DFT results

At the r2SCAN+rVV10 level, a free-standing wurtzite (P6_3mc) AlN(0001) slab with 3 cation layers (2×2 cell, with 3 × (OH⁻ added on the positive face and H⁺ added on the negative face) per 33 Å² cell) (remark: not checked against measurements) shows an average bond length d<sub>avg</sub> of O coordinated to 3 metal atoms at the surface with positive polarization charge of 1.90 angstrom and a mean net Bader charge of O coordinated to 3 metal atoms at the positive polar face of -1.69 e.

At the r2SCAN+rVV10 level, the reaction [C4H10O3Si]H* + RuO4 → [C4H10O3Si]ORuO2(OH)* at a full inhibitor layer of butyltrihydroxysilane (bound by Si(nBu)(OH)3 + NH2* → SiC4H11O3* + NH3; 3.4 per nm²), less one molecule per cell, on amorphous Si<sub>3</sub>N<sub>4</sub> with 4.3 NH<sub>2</sub> and 4.3 NH per 100 Å² of surface (1.16 nm² cell) (remark: one patch of a glass that a learned potential made; the reference layer relaxed to a lower form; the slab has a lower form) shows a q<sub>Bader</sub> of the reacting C atom at the transition state of -0.07 e and a q<sub>Bader</sub> of the reacting H atom at the transition state of 0.37 e.

At the transition-state theory on r2SCAN+rVV10 level, the reaction Ru(tmm)(CO)3 → Ru(tmm)(CO)2* + CO* (Ru(tmm)(CO)3 = tricarbonyl(trimethylenemethane)ruthenium) at a full inhibitor layer of butanal (bound by butanal → C4H7O* + ½ H2; 5.6 per nm²) on bare TiN(100) (1.78 nm² cell, gas at 10 Pa) (remark: not checked against measurements; a higher saddle may lie on the way; from a constrained structure, not a true saddle; its electronic state is in doubt; the inhibitors move aside, over an unknown barrier; the product can fall back, so it assumes a further step that takes 1 s; with estimated vibrations) shows a log10 of the net turnover frequency in s⁻¹ at 150 °C, neglecting competing reactions of -27.2, a log10 of the net turnover frequency in s⁻¹ at 250 °C, neglecting competing reactions of -23.8 and a log10 of the net turnover frequency in s⁻¹ at 350 °C, neglecting competing reactions of -22.1.

According to HSE, vacancy-compensated Tb-doped Pca2₁ ZrO<sub>2</sub>, Tb on 6.25% of cation sites and vacancies on 1.56% of O sites (stress-free, one quasi-random Zr30Tb2O63 cell, single domain, axis 1 the long one and 3 along the polarization as counted from fluorite) (remark: not checked against measurements) has an elastic stiffness coefficient c11 (Voigt notation) of 338 GPa, an elastic stiffness coefficient c22 (Voigt notation) of 391 GPa, an elastic stiffness coefficient c33 (Voigt notation) of 396 GPa, an elastic stiffness coefficient c23 (Voigt notation) of 134 GPa, an elastic stiffness coefficient c13 (Voigt notation) of 106 GPa and an elastic stiffness coefficient c12 (Voigt notation) of 136 GPa.

At the ωB97M-V without VV10//ωB97X-D3(BJ) level, gaseous Rh(Me-amd)(C2H4) (name: (N,N'-dimethylacetamidinato)(ethylene)rhodium) shows a dipole moment of 2.50 D.

At the PBE0-D3(BJ)/SMD//B3LYP-D4 level, the Si(OH)<sub>2</sub>(CH<sub>3</sub>)(OSiH<sub>3</sub>) + HF reaction yielding CH<sub>4</sub> + SiF(OH)<sub>2</sub>(OSiH<sub>3</sub>) in water (undissociated molecules at 1 mol/L in pure water, no explicit solvent) (remark: checked against only a few measurements; the continuum hydrates HF too weakly) shows a G(products) − G(reactants) at 25 °C of -125.2 kJ/mol.

At the one-shot HSE06 on r2SCAN+rVV10 orbitals and geometries level, a free-standing (111) film of 5 cation layers cut from non-polar orthorhombic (Pbcn) HfO2 (indexed on a 4.9 × 5.7 × 5.2 Å cell, at -1.5% biaxial strain, bare) (remark: not checked against measurements; the film left that phase as it relaxed, and what it became depends on the search) shows a surface excess energy per unit area, averaged over both sides and referenced to the equally strained crystal of 1.213 J/m2 and a total energy minus that of the strain-free bulk P21/c structure of 441.1 meV per cation.

According to scalar-relativistic ωB97M-V, a neutral Na atom interacting with a neutral Si atom in vacuum (lowest electronic state found, classical scattering by the repulsive part of the potential, by centre-of-mass energy) (remark: not checked against measurements) has an elastic momentum-transfer cross section Q<sub>m</sub> at 100 eV of 2.35 Å², an elastic momentum-transfer cross section Q<sub>m</sub> at 300 eV of 1.33 Å², an elastic momentum-transfer cross section Q<sub>m</sub> at 1000 eV of 0.560 Å² and an elastic momentum-transfer cross section Q<sub>m</sub> at 3000 eV of 0.222 Å².

At the r²SCAN level, migration of the Cl interstitial in cubic C (Fd-3m) (path: the lowest for long-range travel, charge -1) (remark: a change of spin could lower the barrier; it may have changed its form; this method missed its lab check) shows a diffusion barrier with -2% equibiaxial strain applied in the (001) plane (most favourable orientation) of 2.867 eV and a migration energy at -1% strain under uniaxial stress along [110], most favorable orientation of 2.632 eV.

According to rev-vdW-DF2, CH<sub>3</sub>CH<sub>2</sub>CH<sub>2</sub>C* → CH<sub>3</sub>CH<sub>2</sub>CHC* + H* on the Al-terminated RuAl(100) surface (remark: not checked against measurements) has a reaction energy for separately adsorbed reactants and products of 0.09 eV.

At the r2SCAN+rVV10//rev-vdW-DF2 level, MeCpH adsorbed on Rh(211) (MeCpH: 1-methylcyclopentadiene) (remark: the same calculation in rev-vdW-DF2 missed its lab check; the slab's lower magnetic state isn't used) shows an adsorbate binding energy (negative = attractive) of -3.26 eV and a reaction energy of formation from gaseous CH<sub>4</sub> and gaseous H<sub>2</sub> of 4.05 eV.

At the r²SCAN level, an O atom (bonded to 1 In and 2 Zn; 2.52 Å from the defect) at interstitial H (charge -1; as H on metal; nearest metals Ga at 1.5 Å, Zn at 2.5 Å, In at 2.5 Å, Ga at 3.0 Å and Zn at 3.4 Å) in amorphous In-Ga-Zn oxide (In:Ga:Zn = 1:3:2) (remark: such values missed their lab check; a learned potential made the glass; usually not the lowest form at this charge) shows a C_Q (e²qQ/h) of ¹⁷O of 5.25 MHz and a η<sub>Q</sub> of 0.23.

At the GGA-PBEsol level, polar o-ZrO<sub>2</sub> co-doped on the cation sublattice with Sc (3.12%) and Nb (3.12%) (stress-free, one quasi-random Zr30ScNbO64 cell, uniform polarization reversal with oxygen crossing the cation planes, through Pbcm) (remark: not checked against measurements) shows an activation barrier for ferroelectric switching of 133.1 meV per formula unit, a ΔE between final and initial polarization states, E<sub>final</sub> − E<sub>initial</sub>, with dopants kept on their original sites of -0.2 meV per formula unit and a half of the polarisation reversal 2P_s along the c-axis of 66.5 μC/cm².

At the r2SCAN-D4//ωB97X-D3(BJ) level, the gas-phase ion-pair formation e⁻ + SiMe2(OSiMe3)2 → (CH3)2SiOSi(CH3)2OSi(CH3)3⁺ + CH3⁻ + e⁻ (parent molecule: octamethyltrisiloxane) (remark: not checked against measurements) shows a minimum energy thermochemically required for the reaction at 0 K of 9.46 eV.

According to r2SCAN+rVV10, a C atom (in C2H5; bonded to 3 H and C; one of 2 alike) of the adsorbed product of the step ZnEt* → Zn* + Et* (earlier: ZnEt2 dissociates at its bond to Et) on bare Ru(0001) (coverage 0.99 per nm²) (remark: the product may have lower forms) has a shortest C-H bond distance of 1.09 angstrom, a length of the longest carbon–hydrogen bond of 1.10 angstrom, an internuclear distance of the carbon-carbon bond of 1.54 angstrom and a height z (z = 0 at the top heavy atom of the adsorbate-free surface) of 3.0 angstrom.

At the r2SCAN with semicore states level, an O atom (bonded to 1 In, 1 Ga and 1 Zn at 1.89 to 2.05 Å) in InGaZnO<sub>4</sub> quenched into the amorphous state at 270 K ps⁻¹ (defect-free, quenched sample 4) (remark: such values missed their lab check; a learned potential made the glass) shows a C_Q (e²qQ/h) of ¹⁷O of -4.16 MHz.

According to DD-PBE0 on HSE06 geometries, V<sub>Si</sub>-V<sub>C</sub> in 4H-SiC (P6<sub>3</sub>mc) (4H polytype, charge -1, spin 1/2, on the quasi-cubic site of C and the quasi-cubic site of Si, about Cs symmetry, nucleus: Si with 4 C at 1.81 to 1.91 Å, 3.67 Å from the atom with the most spin, mean of 2 alike) has a Voronoi atomic spin population ρ of 0.002 electrons.

At the PBEsol on rescaled r2SCAN geometries level, F bound to the Si vacancy in hexagonal TaSi<sub>2</sub> (P6<sub>2</sub>22) (remark: not checked against measurements) shows a log₁₀ c<sub>v</sub> for 50% F trapping at 100 °C (c<sub>v</sub> in vacancies per host atom) of -38.1, a log₁₀ c<sub>v</sub> for 50% F trapping at 400 °C (c<sub>v</sub> in vacancies per host atom) of -21.2 and a log₁₀ c<sub>v</sub> for 50% F trapping at 800 °C (c<sub>v</sub> in vacancies per host atom) of -13.4.

At the r2SCAN+rVV10 level, Ti-doped polar orthorhombic Hf<sub>0.5</sub>Zr<sub>0.5</sub>O<sub>2</sub> (Pca2₁) with Ti on 6.25% of cation sites (clamped to the polar phase's (111) plane at -1% biaxial strain, in its own lowest orientation, one quasi-random Hf15Zr15Ti2O64 cell) shows an average Bader charge per Ti atom of 2.36 e, an average Bader charge per Hf atom of 2.73 e, an average Bader charge per Zr atom of 2.69 e and an average Bader charge per O atom of -1.34 e.

According to ωB97M-V//ωB97X-D3(BJ), gaseous RuMe(CO) (name: carbonyl(methyl)ruthenium) (remark: a ground state's spin is unsure) has a Ru(4d) character of the attached electron's orbital at the anion's equilibrium geometry of 100 % and an RMS orbital radius of the additional electron in the relaxed negative ion of 1.1 angstrom.

At the RPBE//r2SCAN+rVV10 level, initially unpassivated aluminum (110) surface with chlorine adsorbed to an areal density of 8.9 atoms/nm² (0.90 nm² cell) (remark: a rebuilt layer, which a real surface needn't reach; r2SCAN+rVV10 missed its lab check on level shifts) shows a work function of 5.17 eV and a work function shift with respect to the unmodified surface of 1.14 eV.

At the DD-RSH-CAM level, the point defect P<sub>N</sub> in monoclinic GaAl<sub>7</sub>N<sub>8</sub> (Cm) (an ordered alloy, on the 2a site with 3 Al + 1 Ga neighbours at a mean 1.91 Å) (remark: an unsure finite-size correction) shows a transition level (6+/+) above E<sub>v</sub> of 0.89 eV and a transition level (6+/+) below E<sub>c</sub> of 5.10 eV.

At the r2SCAN+rVV10 level, lone aluminum atom on a free-standing one-layer 1H-WS<sub>2</sub> membrane with a small pore of two neighbouring missing S columns (where it lands) shows a Bader effective charge of Al, positive for electron loss of 1.11 e, a Hirshfeld atomic spin moment, Al of 0.64 Bohr magnetons, a spin moment of the whole cell (N↑ − N↓) of 1 Bohr magnetons and a nearest-neighbour Al–W distance of 2.60 angstrom.

According to RPBE//r2SCAN+rVV10, the etch step (*Si)(*SiH)2SiH + HCl(g) → (*SiH)2SiHCl + *SiH (HCl breaking the Si-Si back bond) on H/Si(110) at a coverage of one H on every top-layer Si atom (1.25 nm² cell) (remark: r2SCAN+rVV10 missed its lab check on barriers) has a reaction barrier measured from the adsorbed initial state of 2.51 eV, a transition-state energy relative to the separated reactants of 2.55 eV, a backward activation energy E<sub>a</sub>,b of 2.53 eV and an effective barrier (largest energy rise from an earlier to a later state along the pathway) of 2.55 eV.